Computed values

At the r²SCAN level, an O atom (bonded to 2 In and 1 Zn; 3.11 Å from the defect) at interstitial H (charge +1; as a hydroxyl; nearest metals Zn at 2.4 Å, Zn at 2.5 Å, Zn at 2.5 Å, In at 2.7 Å and Ga at 2.9 Å) in amorphous InGaZnO4 (remark: such values missed their lab check; a learned potential made the glass) shows a C_Q(¹⁷O) of 5.03 MHz and an asymmetry parameter η of the electric field gradient tensor of 0.29.